DFT results

With DFT (PBEsol), we obtain for the (010) surface of NbW (Cmmm) (6.8 Å film) (remark: doubtful: it includes the strain energy of another functional's geometry) a surface energy γ of 3.14 J m⁻². Calculations on the (110) surface of MoCu2Al (P4/mmm) (7.9 Å film) with DFT (PBE) yield a mean NN distance of 2.511 Å, a film thickness (nucleus to nucleus) of 6.396 Å and a minimum interatomic distance of 2.478 Å. With DFT (PBE), we obtain for ReWB (Fmmm) a DOS within ~0.2 eV of EF of 0.555 states/eV per atom. With DFT-LDA, we obtain for a NiNbSi(110) slab (F-43m) (7.9 Å thick layer) a surface energy γ of 2.16 J m⁻². With DFT (PBEsol), we obtain for the (010) surface of CuGaSSe (Cc) (3.8 Å film) an EA of 3.62 eV. With PET-MAD-S 1.6 (machine-learned potential), we obtain for a neutral Li interstitial in 9R Li (R-3m) (48-atom cell, from the pure elements) a formation energy E_f of 0.73 eV. With PBE+D3(BJ), we obtain for an ultrathin sheet of GaInSe2 (Cm) (number of layers: 1) a valence band maximum below the vacuum level of 5.80 eV. Calculations on Mo3WTe8 (Pmm2) with rev-vdW-DF2 yield a lattice parameter a of 3.535 Å, a unit cell dimension b of 14.08 Å and a lattice constant c of 6.124 Å. Calculations on Ti4PbSnBa2O12 (Amm2) with SevenNet-l3i5 (machine-learned potential) yield an enthalpy of formation of -2.71 eV/atom. Calculations on a lead chromate(010) slab (Cmmm) (6.7 Å thick layer) with MACE-MPA-0 (machine-learned potential) yield a surface energy γ of 0.50 J m⁻². Calculations on an ultrathin sheet of Ge4SSe3 with r2SCAN meta-GGA yield an EA of 3.19 eV. With DFT-LDA, we obtain for a Cu2Ni(111) slab (Fm-3m) (12.7 Å thick layer) a work function Φ of 5.43 eV. With DFT (PBE), we obtain for NiCoSi2 (Pmc21) a mean atomic volume of 11.9 Å^3/atom. With TPSS, we obtain for a neutral Al vacancy in ScAlN2 (P4/mmm) (32-atom cell) (remark: doubtful) a total magnetization of the cell of 0.955 Bohr magnetons. With DFT (PBEsol), we obtain for a Hg5S3Se2(11-20) slab (R3m) (4.2 Å thick layer) an EA of 4.13 eV. Calculations on Al2Ga2SbAs3 (Cmm2) with MACE-MPA-0+D3(BJ) (machine-learned potential) yield a bulk modulus of 71 GPa. With HSE06@PBE, we obtain for a cubic aluminum phosphide(110) slab (15.5 Å thick layer) an EA of 4.27 eV. Calculations on NiFeGe2 (Pmn21) with PET-OMat-S (machine-learned potential) yield an enthalpy of formation of -0.17 eV/atom. With DFT (PBEsol), we obtain for B6AlInP4As4 (P1) an enthalpy of formation of 0.00 eV/atom. Calculations on an AlBP2(100) slab (C2/m) (17.6 Å thick layer) with DFT (PBEsol) yield a surface energy γ of 0.76 J m⁻². With DFT (PBE), we obtain for technetium (Fm-3m) a lattice parameter a of 3.868 Å, a mass per unit volume of 11.23 g/cm3, a mean NN distance of 2.735 Å and a minimum interatomic distance of 2.735 Å. In experiments on Tc (hex, P63/mmc), the density is 11.5 g/cm³. With PET-OMat-S (machine-learned potential), we obtain for Al3NiFe2 (P-3m1) an enthalpy of formation of -0.46 eV/atom. Calculations on a neutral Bi-on-Sb antisite in a sheet of BiSbTe3 (20-atom cell) with r2SCAN meta-GGA yield an EA of 4.33 eV. Calculations on a sheet of HfTaS2Te2 (P2/m) (3 layers) with r2SCAN+rVV10 yield a DOS within ~0.2 eV of EF of 0.474 states/eV per atom. With r2SCAN meta-GGA, we obtain for a neutral missing Sr atom in PtSrAs (P63/mmc) (24-atom supercell) an average outward displacement of the defect's nearest neighbors of 0.001 Å and a maximum displacement of a host atom from its unrelaxed position of 0.044 Å. With DFT (PBEsol), we obtain for Se substituting for As in Nb2Ta2AsP3 (C2) (1/4 substitution) a theoretical E_gap (HOMO-LUMO) of 0.000 eV. With PET-OMat-S (machine-learned potential), we obtain for NiPtCo2Si4 (Pm) a bulk modulus of 180 GPa. Calculations on the (11-20) surface of InGa3Sb4 (R3m) (4.5 Å film) with DFT-LDA yield an EA of 3.93 eV. Calculations on Ge substituting for In in indium nitride (1/18 substitution) with revPBE (remark: doubtful: it includes the strain energy of another functional's geometry) yield a substitution energy E_sub of -0.15 eV. Calculations on a monoclinic copper germanium sulfide(010) slab (16.7 Å thick layer) with DFT-LDA yield a valence band maximum below the vacuum level of 5.29 eV. With DFT-LDA, we obtain for iridium oxide (P42/mnm) (remark: doubtful: it includes the strain energy of another functional's geometry) an enthalpy of formation of -1.18 eV/atom. In the lab, IrO2 (P42/mnm) shows a formation enthalpy of -249.4 kJ/mol. Calculations on Hg2AsI (R3m) with r2SCAN meta-GGA yield a DOS within ~0.4 eV of EF of 0.071 states/eV per atom.